DFT results

compound & case & theory & remark & result \\
\hline
reaction MoH2Cp2* + H* → MoH2(Cp)* + CpH* on Mo(110) precovered with 4.6 H per nm² & simulation cell of 1.75 nm² in the surface plane & harmonic transition-state theory on rev-vdW-DF2 & this method missed its lab check on clean surfaces' barriers; an adsorbate's ring lies on the surface, and has nearly left its metal; the barrier may be too low, as DFT didn't follow the whole path; DFT didn't follow the whole path; may be too fast, as any rise to the separated fragments isn't counted & log10 k$_{fwd}$ (s⁻¹ per site, unit coverages) at 200 °C -0.5; log10 k$_{fwd}$ (s⁻¹ per site, unit coverages) at 300 °C 1.9 \\
Ir(CH$_{2}$CHCH$_{2}$)$_{3}$* → Ir(CH$_{2}$CHCH$_{2}$)$_{2}$(CH$_{2}$CCH$_{2}$)* + H* on Ir(211) precovered with 5.5 H/nm² & simulation cell of 1.82 nm² in the surface plane & harmonic transition-state theory on RPBE//rev-vdW-DF2 & may be too fast, as any rise to the separated fragments isn't counted & lg(k$_{fwd}$/s⁻¹) at 200 °C 4.5; lg(k$_{fwd}$/s⁻¹) at 300 °C 5.9; lg(k$_{fwd}$/s⁻¹) at 400 °C 6.9 \\
reaction O2* → 2 O* on Si/Ti-terminated C54-TiSi2(131) (axes a < b < c) & - & harmonic transition-state theory on r²SCAN+rVV10//rev-vdW-DF2 & the same calculation in rev-vdW-DF2 missed its lab check on barriers; it probably has a faster way to split; no saddle, as the path falls straight to the products & lg(k$_{fwd}$/s⁻¹) at 200 °C 12.3; lg(k$_{fwd}$/s⁻¹) at 300 °C 12.6; lg(k$_{fwd}$/s⁻¹) at 400 °C 12.7; log10 of the reverse rate constant in s⁻¹ at 300 °C, per site at unit coverages -38.0; log10 of the probability of reaction per surface impingement from the gas at 300 °C 0.0 \\
the reaction CH2CHCH(CH2)O* → CH2CCH(CH2)O* + H* on Rh(100) & - & harmonic transition-state theory on optB88-vdW//rev-vdW-DF2 & the same calculation in rev-vdW-DF2 missed its lab check on barriers & lg(k$_{fwd}$/s⁻¹) at 200 °C 5.3; lg(k$_{fwd}$/s⁻¹) at 300 °C 6.7; lg(k$_{fwd}$/s⁻¹) at 400 °C 7.7; log10 of the reverse rate constant in s⁻¹ at 300 °C, per site at unit coverages 7.6 \\
the reaction AlI* → Al* + I* on Al/Co-terminated CoAl(110) precovered with 6.6 O per nm² & 0.91 nm² cell & harmonic transition-state theory on rev-vdW-DF2 & this method missed its lab check on clean surfaces' barriers & lg(k$_{fwd}$/s⁻¹) at 200 °C 4.1; lg(k$_{fwd}$/s⁻¹) at 300 °C 5.5; lg(k$_{fwd}$/s⁻¹) at 400 °C 6.6; log10 of the reverse rate constant in s⁻¹ at 300 °C, per site at unit coverages 8.0 \\
reaction Hf(MeCp)2N* + H* → Hf(MeCp)N* + MeCpH* on Hf/N-terminated HfN(100) & MeCpH: 1-methylcyclopentadiene & harmonic transition-state theory on RPBE//rev-vdW-DF2 & an adsorbate's ring lies on the surface, and has nearly left its metal; the saddle is only one stage's, and another may be higher; the barrier may be far too high, as the path may not begin at the reactant's lowest pose; DFT didn't follow the whole path & log10 k$_{fwd}$ (s⁻¹ per site, unit coverages) at 200 °C -6.3; log10 k$_{fwd}$ (s⁻¹ per site, unit coverages) at 300 °C -3.0; log10 k$_{fwd}$ (s⁻¹ per site, unit coverages) at 400 °C -0.6 \\
elementary step CH$_{3}$CC* → CH$_{2}$CC* + H* on the Al/Cu-terminated θ-CuAl$_{2}$(101) surface & - & harmonic transition-state theory on r²SCAN+rVV10//rev-vdW-DF2 & the same calculation in rev-vdW-DF2 missed its lab check on barriers & lg(k$_{fwd}$/s⁻¹) at 200 °C 1.0; lg(k$_{fwd}$/s⁻¹) at 300 °C 3.0; lg(k$_{fwd}$/s⁻¹) at 400 °C 4.4; log10 of the reverse rate constant in s⁻¹ at 300 °C, per site at unit coverages 3.8 \\
reaction Al(dmap)I* → AlI* + dmap* on Al-terminated NiAl(100) & dmap: 1-dimethylamino-2-propoxide & harmonic transition-state theory on RPBE//rev-vdW-DF2 & the barrier may be far too high, as the path may not begin at the reactant's lowest pose; DFT didn't follow the whole path & lg(k$_{fwd}$/s⁻¹) at 200 °C 5.4; lg(k$_{fwd}$/s⁻¹) at 300 °C 6.6; lg(k$_{fwd}$/s⁻¹) at 400 °C 7.5; log10 of the reverse rate constant in s⁻¹ at 300 °C, per site at unit coverages 3.7 \\